TiSe (Pnma), (110) surface, 7.5 Å film | r2SCAN+SOC (remark: doubtful: it includes the strain energy of another functional's geometry) | surface energy σ: 1.18 J m-2
Rh2Mo(001) (Pnma), 12.3 Å thick | BEEF-vdW (remark: doubtful: it includes the strain energy of another functional's geometry) | surface energy σ: 2.80 J m-2
NiRu4Zr5(110) (P4/mmm), 4.5 Å thick | r2SCAN | surface energy σ: 1.90 J m-2
Ni6SnTe2 (I4mm), (100) surface, 3.7 Å film | HSE12s (remark: doubtful: it includes the strain energy of another functional's geometry) | surface energy σ: 1.19 J m-2
Na2K3RbAs2(11-20) (P3m1), 13.3 Å thick | r2SCAN+rVV10 | surface energy σ: 0.42 J m-2
SnAu2(101) (I4/mmm), 13.6 Å thick | HSE06 (remark: doubtful: it includes the strain energy of another functional's geometry) | surface energy σ: 0.66 J m-2
CdBeSSe(11-20) (P3m1), 13.3 Å thick | HSE06 | surface energy σ: -0.11 J m-2
NiHf3Ge2(100) (Pnma), 15.9 Å thick | PET-OMat-S (machine-learned potential) | surface energy σ: 1.63 J m-2
BaAgSF (P4/nmm), (100) surface, 16.8 Å film | AM05 (remark: doubtful: it includes the strain energy of another functional's geometry) | surface energy σ: 0.63 J m-2
AlPt3(311) (Pm-3m), 7.0 Å thick | HISS (remark: doubtful: it includes the strain energy of another functional's geometry) | surface energy σ: 2.14 J m-2
Cu2GeTe3(010) (Imm2), 18.8 Å thick | HSE12s (remark: doubtful: it includes the strain energy of another functional's geometry) | surface energy σ: 0.25 J m-2
ZnPtIrZr(100) (I-4m2), 8.2 Å thick | r2SCAN | surface energy σ: 2.21 J m-2
CdK2GeSe4(100) (I-42m), 7.9 Å thick | PBEsol | surface energy σ: 0.23 J m-2
Sc2Ti2Sn2O (I4/mmm), (100) surface, 10.3 Å film | HSE06 (remark: doubtful: it includes the strain energy of another functional's geometry) | surface energy σ: 1.40 J m-2
Pt8Ru(110) (I4/mmm), 17.6 Å thick | PET-OMAD-S (machine-learned potential) | surface energy σ: 1.97 J m-2
PtMo(110) (Pmma), 4.6 Å thick | HSEsol (remark: doubtful: it includes the strain energy of another functional's geometry) | surface energy σ: 3.03 J m-2
In2GaAlTe4 (C2), (100) surface, 17.6 Å film | r2SCAN+rVV10+SOC (remark: doubtful: it includes the strain energy of another functional's geometry) | surface energy σ: 0.36 J m-2
Zr3Sn2Se8(110) (C2/m), 6.7 Å thick | r2SCAN | surface energy σ: 0.38 J m-2
Co4MnGe6(001) (I-42m), 12.8 Å thick | PBEsol | surface energy σ: 1.67 J m-2
MgCs2Br4(100) (I4/mmm), 8.0 Å thick | LDA | surface energy σ: 0.24 J m-2
Al4PAs3 (P3m1), (11-20) surface, 9.9 Å film | HSE06 | surface energy σ: 0.76 J m-2
Ru3Ta5(110) (P4/mmm), 11.2 Å thick | HSE06 (remark: doubtful: it includes the strain energy of another functional's geometry) | surface energy σ: 2.52 J m-2
Y2PdGe (P21/m), (100) surface, 10.8 Å film | PET-MAD-S 1.6 (machine-learned potential) | surface energy σ: 0.99 J m-2
ZrRh3Zn2 (P-3m1), (10-10) surface, 3.8 Å film | PET-MAD-S 1.6 (machine-learned potential) | surface energy σ: 2.07 J m-2
AuV2S4(110) (Imm2), 12.3 Å thick | r2SCAN | surface energy σ: 0.93 J m-2
TlHgCl(100) (P4/nmm), 10.9 Å thick | r2SCAN+SOC | surface energy σ: 0.22 J m-2
Zn6MnMg(010) (Amm2), 12.4 Å thick | HSE06 (remark: doubtful: it includes the strain energy of another functional's geometry) | surface energy σ: 0.91 J m-2
CuNb2C(11-20) (P6_3/mmc), 4.7 Å thick | PBEsol | surface energy σ: 2.60 J m-2
CuAuF6(110) (P2_1/c), 8.6 Å thick | OFR2 (remark: doubtful: it includes the strain energy of another functional's geometry) | surface energy σ: 0.56 J m-2
Pu2Ni2Sn (P4/mbm), (100) surface, 7.0 Å film | HSE06 (remark: not the ground state; doubtful: it includes the strain energy of another functional's geometry) | surface energy σ: 1.18 J m-2
MgPb2Sn2Se5 (Imm2), (100) surface, 8.3 Å film | HSE06 | surface energy σ: 0.23 J m-2
K6O2Se(11-20) (P-31m), 3.4 Å thick | HISS+SOC (remark: doubtful: it includes the strain energy of another functional's geometry) | surface energy σ: 0.25 J m-2